Computed values

Compound, Symmetry, System, Functional, Softest optical mode frequency at q = 0 (negative if unstable) [cm^-1]
Pd3PtSr2, R-3m, (10-10) in-plane biaxial strain of -0.8%, PBEsol, 81.72